DFT results

At the r2SCAN level, cubic K2TcBr6 (Fm-3m) shows a maximum local magnetic moment of 2.21 μ_B, a μ_0M_s of 0.00 T and an energy of the lowest non-ferromagnetic order relative to the ferromagnetic state of -12 meV per magnetic atom.